Computed values

We ran r2SCAN+U+rVV10 shifted to the HSE06 gap on NH4V3O7 [P-1] and found that its theoretical excess of the optical onset over the energy gap is 0.05 eV, its photon energy hν at the 10 per micron onset of direct absorption is 2.61 eV, its optical absorption coefficient for vertical transitions at a wavelength of 589 nm is 0.00 per μm and its limiting efficiency of a 0.5-micrometre-thick solar cell based on the direct absorption spectrum is 16.9 %.

When Ba2CeMnS5 [Cmc21] is calculated with r2SCAN+rVV10 shifted to the HSE06 gap, the theoretical excess of the optical onset over the energy gap is 0.07 eV, the photon energy hν at the 10 per micron onset of direct absorption is 2.04 eV, the optical absorption coefficient for vertical transitions at a wavelength of 589 nm is 13 per μm and the limiting efficiency of a 0.5-micrometre-thick solar cell based on the direct absorption spectrum is 28.6 %.

We ran r2SCAN shifted to the HSE06 gap on ordered Ba0.2Sr0.8H2 [R-3m] and found that its theoretical excess of the optical onset over the energy gap is 1.60 eV, its photon energy hν at the 10 per micron onset of direct absorption is 4.40 eV, its optical absorption coefficient for vertical transitions at a wavelength of 589 nm is 0.00 per μm and its limiting efficiency of a 0.5-micrometre-thick solar cell based on the direct absorption spectrum is 0.7 %.

We ran r2SCAN+rVV10 shifted to the HSE06 gap on GaTeSe2 [P1] and found that its theoretical excess of the optical onset over the energy gap is 0.26 eV, its photon energy hν at the 10 per micron onset of direct absorption is 2.54 eV, its optical absorption coefficient for vertical transitions at a wavelength of 589 nm is 5.9 per μm and its limiting efficiency of a 0.5-micrometre-thick solar cell based on the direct absorption spectrum is 23.5 %.